hexagonal NbPtCu [P6̄m2, No. 187], neutral Va(Nb), 36-atom host supercell, chemical potentials taken from the elemental phases; PET-OMAD-S (machine-learned potential); energy of formation: 3.18 eV
titanium trisulfide (TiS₃), neutral S(Ti) in a sheet, supercell of 32 atoms, under titanium-rich conditions; HSE06; energy of formation: 8.94 eV
orthorhombic ordered Sc₇Hf₀.₅Ti₀.₅ [Amm2, No. 38], neutral Va(Sc) (site 7 of 7), 32-atom host supercell, chemical potentials taken from the elemental phases; r²SCAN; energy of formation: 2.34 eV
tetragonal RhHg₂ [P4/mmm, No. 123], neutral Hg(Rh), supercell of 24 atoms, under rhodium-rich conditions; r²SCAN+SOC; energy of formation: 1.10 eV